Computed values

We ran SevenNet-l3i5 (machine-learned potential) on Ti3Pt2PdCu2Al in Amm2 and found that its bulk elastic modulus is 144 GPa.
When trigonal Zr$_{3}$AlCN in No. 164 is calculated with PET-OMAD-S (machine-learned potential), the bulk elastic modulus is 143 GPa.
When trigonal WHfVO$_{6}$ in No. 149 is calculated with r2SCAN (remark: not the ground state), the bulk elastic modulus is 231 GPa.
We ran SevenNet-l3i5 (machine-learned potential) on rhombohedral ordered MgHf$_{0.5}$Ti$_{0.5}$O$_{3}$ in No. 146 and found that its bulk elastic modulus is 162 GPa.
When tetragonal Zn$_{2}$GeTe$_{4}$ in No. 82 is calculated with SevenNet-l3i5 (machine-learned potential), the bulk elastic modulus is 33 GPa.
When TiWAl in P63/mmc is calculated with PET-MAD-S 1.6 (machine-learned potential), the bulk elastic modulus is 164 GPa.
We ran PBEsol on rhombohedral Y$_{2}$Cu$_{3}$Si in No. 166 and found that its bulk elastic modulus is 105 GPa.
We ran PBEsol on RuCoAl2 in Cmmm and found that its bulk elastic modulus is 204 GPa.
When TaRhPb in F-43m is calculated with LDA, the bulk elastic modulus is 179 GPa.
When rhombohedral Ti$_{2}$Nb$_{2}$Ru in No. 166 is calculated with PBEsol, the bulk elastic modulus is 177 GPa.
When cubic CaYCuGa in No. 216 is calculated with PET-OMat-S (machine-learned potential), the bulk elastic modulus is 54 GPa.
When orthorhombic Ta$_{2}$CuRuNi$_{2}$Ga$_{2}$ in No. 21 is calculated with PBEsol, the bulk elastic modulus is 211 GPa.